DFT results

HSE06 run on Cu3YP (I4mm) finished: elastic stiffness coefficient c33 = 132.2 GPa, elastic stiffness coefficient c44 = 50.69 GPa, Poisson's ratio (Voigt–Reuss–Hill average) = 0.324, longitudinal sound velocity vl (polycrystalline) = 5.025 km/s, transverse elastic wave velocity in the polycrystal = 2.562 km/s, θD from the mean sound velocity = 342.4 K
HSE06 run on BaAl2H2 (P-3m1) finished: elastic stiffness coefficient c33 = 51.95 GPa, elastic stiffness coefficient c44 = 41.36 GPa, Poisson's ratio (Voigt–Reuss–Hill average) = 0.149, longitudinal sound velocity vl (polycrystalline) = 5.174 km/s, transverse elastic wave velocity in the polycrystal = 3.323 km/s, θD from the mean sound velocity = 411.4 K
PBEsol run on IrLaYSr2 (P4/mmm) finished: elastic stiffness coefficient c33 = 104.5 GPa, elastic stiffness coefficient c44 = 16.17 GPa, Drude plasma energy ħω_p averaged over directions = 2.366 eV, ωp (basal plane) = 2.340 eV, ωp ∥ c = 2.416 eV, directionally averaged resistivity–mean free path product = 31.24 10⁻¹⁶ Ω m²
PBEsol+D3(BJ) run on Na2CsBN2 (I4/mmm) finished: elastic stiffness coefficient c33 = 76.85 GPa, elastic stiffness coefficient c44 = 18.00 GPa, Poisson's ratio (Voigt–Reuss–Hill average) = 0.297, longitudinal sound velocity vl (polycrystalline) = 4.684 km/s, transverse elastic wave velocity in the polycrystal = 2.518 km/s, θD from the mean sound velocity = 334.2 K
PBEsol run on Al2CuPtTi2 (P-6m2) finished: elastic stiffness coefficient c33 = 199.9 GPa, elastic stiffness coefficient c44 = 45.09 GPa, Drude plasma energy ħω_p averaged over directions = 4.070 eV, ωp (basal plane) = 2.481 eV, ωp ∥ c = 6.115 eV, directionally averaged resistivity–mean free path product = 10.06 10⁻¹⁶ Ω m²
PBEsol run on TaWRu4Pt2 (I4/mmm) finished: elastic stiffness coefficient c33 = 484.0 GPa, elastic stiffness coefficient c44 = 253.8 GPa, Poisson's ratio (Voigt–Reuss–Hill average) = 0.248, longitudinal sound velocity vl (polycrystalline) = 5.926 km/s, transverse elastic wave velocity in the polycrystal = 3.431 km/s, θD from the mean sound velocity = 466.5 K
LDA run on K2Li2SeTe (P4mm) finished: elastic stiffness coefficient c33 = 41.58 GPa, elastic stiffness coefficient c44 = 12.87 GPa, Poisson's ratio (Voigt–Reuss–Hill average) = 0.256, longitudinal sound velocity vl (polycrystalline) = 3.807 km/s, transverse elastic wave velocity in the polycrystal = 2.180 km/s, θD from the mean sound velocity = 246.9 K
PBEsol run on CoHfGe2 (P4/nmm) finished: elastic stiffness coefficient c33 = 200.9 GPa, elastic stiffness coefficient c44 = 103.2 GPa, Poisson's ratio (Voigt–Reuss–Hill average) = 0.256, longitudinal sound velocity vl (polycrystalline) = 4.985 km/s, transverse elastic wave velocity in the polycrystal = 2.854 km/s, θD from the mean sound velocity = 380.2 K
PBEsol run on Al2Ga2In3As7 (I-4m2) finished: elastic stiffness coefficient c33 = 93.80 GPa, elastic stiffness coefficient c44 = 42.99 GPa, Poisson's ratio (Voigt–Reuss–Hill average) = 0.276, estimated Vickers hardness (empirical correlation) = 5.070 GPa, longitudinal sound velocity vl (polycrystalline) = 4.634 km/s, transverse elastic wave velocity in the polycrystal = 2.579 km/s
PBEsol run on GeSi3 (P-3m1) finished: elastic stiffness coefficient c33 = 200.7 GPa, elastic stiffness coefficient c44 = 46.13 GPa, Poisson's ratio (Voigt–Reuss–Hill average) = 0.226, estimated Vickers hardness (empirical correlation) = 8.866 GPa, longitudinal sound velocity vl (polycrystalline) = 7.247 km/s, transverse elastic wave velocity in the polycrystal = 4.311 km/s
PBEsol run on Pt2Nb3 (I4/mmm) finished: elastic stiffness coefficient c33 = 425.3 GPa, elastic stiffness coefficient c44 = 104.1 GPa, Poisson's ratio (Voigt–Reuss–Hill average) = 0.354, longitudinal sound velocity vl (polycrystalline) = 5.002 km/s, transverse elastic wave velocity in the polycrystal = 2.378 km/s, θD from the mean sound velocity = 314.4 K
PBEsol run on TiAgAu (I4mm) finished: elastic stiffness coefficient c33 = 258.0 GPa, elastic stiffness coefficient c44 = 78.60 GPa, maximum spin magnetic moment on a single atom = 0.303 μ_B
PBEsol run on LaPdZnSi2 (I-4m2) finished: elastic stiffness coefficient c33 = 200.6 GPa, elastic stiffness coefficient c44 = 87.27 GPa, Poisson's ratio (Voigt–Reuss–Hill average) = 0.255, longitudinal sound velocity vl (polycrystalline) = 5.547 km/s, transverse elastic wave velocity in the polycrystal = 3.181 km/s, θD from the mean sound velocity = 403.7 K
LDA run on AgCs2Cl7 (I4/mmm) finished: elastic stiffness coefficient c33 = 67.56 GPa, elastic stiffness coefficient c44 = 7.05 GPa, Poisson's ratio (Voigt–Reuss–Hill average) = 0.321
PBEsol run on Al2SrH2 (P-3m1) finished: elastic stiffness coefficient c33 = 46.29 GPa, elastic stiffness coefficient c44 = 44.78 GPa, Poisson's ratio (Voigt–Reuss–Hill average) = 0.155, longitudinal sound velocity vl (polycrystalline) = 5.718 km/s, transverse elastic wave velocity in the polycrystal = 3.654 km/s, θD from the mean sound velocity = 474.3 K
PBEsol run on NbAu4 (I4/m) finished: elastic stiffness coefficient c33 = 216.6 GPa, elastic stiffness coefficient c44 = 43.11 GPa, Poisson's ratio (Voigt–Reuss–Hill average) = 0.420, longitudinal sound velocity vl (polycrystalline) = 3.673 km/s, transverse elastic wave velocity in the polycrystal = 1.360 km/s, θD from the mean sound velocity = 179.0 K
PBEsol run on InBaO6I (P312) finished: elastic stiffness coefficient c33 = 92.76 GPa, elastic stiffness coefficient c44 = 32.20 GPa, Poisson's ratio (Voigt–Reuss–Hill average) = 0.321, longitudinal sound velocity vl (polycrystalline) = 4.846 km/s, transverse elastic wave velocity in the polycrystal = 2.490 km/s, θD from the mean sound velocity = 329.1 K
rVV10 run on Ti2HfTe6 (P-31m) finished: elastic stiffness coefficient c33 = 45.51 GPa, elastic stiffness coefficient c44 = 14.79 GPa, Poisson's ratio (Voigt–Reuss–Hill average) = 0.254
LDA run on In2SSe2 (R-3m) finished: elastic stiffness coefficient c33 = 42.74 GPa, elastic stiffness coefficient c44 = 14.41 GPa, Poisson's ratio (Voigt–Reuss–Hill average) = 0.291
PBEsol run on Al2ZnCu4Hf (P4/mmm) finished: elastic stiffness coefficient c33 = 177.5 GPa, elastic stiffness coefficient c44 = 81.16 GPa, Poisson's ratio (Voigt–Reuss–Hill average) = 0.306, longitudinal sound velocity vl (polycrystalline) = 5.094 km/s, transverse elastic wave velocity in the polycrystal = 2.691 km/s, θD from the mean sound velocity = 374.4 K
rVV10 run on Sn2NbS6 (R-3) finished: elastic stiffness coefficient c33 = 33.48 GPa, elastic stiffness coefficient c44 = 9.94 GPa, Poisson's ratio (Voigt–Reuss–Hill average) = 0.272
PBEsol run on MgGeN2 (magnesium germanium nitride) (I-42d) finished: elastic stiffness coefficient c33 = 176.9 GPa, elastic stiffness coefficient c44 = 136.1 GPa, highest Gamma-point phonon wavenumber of the calculated cell = 736.0 cm-1, Poisson's ratio (Voigt–Reuss–Hill average) = 0.284, longitudinal sound velocity vl (polycrystalline) = 7.721 km/s, transverse elastic wave velocity in the polycrystal = 4.242 km/s
PBEsol run on Cu3YB2 (P6/mmm) finished: elastic stiffness coefficient c33 = 210.8 GPa, elastic stiffness coefficient c44 = 108.7 GPa, Drude plasma energy ħω_p averaged over directions = 5.953 eV, ωp (basal plane) = 5.497 eV, ωp ∥ c = 6.773 eV, directionally averaged resistivity–mean free path product = 8.285 10⁻¹⁶ Ω m²
PBEsol run on In3RuMg2 (R-3m) finished: elastic stiffness coefficient c33 = 176.6 GPa, elastic stiffness coefficient c44 = 54.22 GPa, highest Gamma-point phonon wavenumber of the calculated cell = 267.9 cm-1, Poisson's ratio (Voigt–Reuss–Hill average) = 0.300, longitudinal sound velocity vl (polycrystalline) = 4.421 km/s, transverse elastic wave velocity in the polycrystal = 2.363 km/s